triclinic GaAl4N3As2 [P1]; PBEsol; mixing energy relative to Al5N3As2 and Ga5N3As2 in the C2 structure 19.38 meV/atom